Calculated properties

1. KNaTe (space group #62), missing Te atom (v_Te): r2SCAN+rVV10 with HSE06 band edges (remark: further charges may be stable) zero-phonon line for electron capture in charge state +2 1.84 eV, Franck–Condon shift for electron capture at charge +2 0.57 eV, average vibrational quantum for electron capture by a centre of charge +2 16 meV, lower bound on the Huang–Rhys factor S for electron capture in charge state +2 35.5, classical electron capture barrier for charge state +2 0.71 eV, luminescence band maximum for radiative capture of an electron by the defect with charge +2 1.27 eV
2. AgCu2PSe4 (space group I-42m), Tb on Ag's site: r2SCAN with HSE06 band edges (remark: further charges may be stable) zero-phonon line for electron capture in charge state +2 0.63 eV, Franck–Condon shift for electron capture at charge +2 0.18 eV, average vibrational quantum for electron capture by a centre of charge +2 16 meV, lower bound on the Huang–Rhys factor S for electron capture in charge state +2 11.1, classical electron capture barrier for charge state +2 0.28 eV, luminescence band maximum for radiative capture of an electron by the defect with charge +2 0.45 eV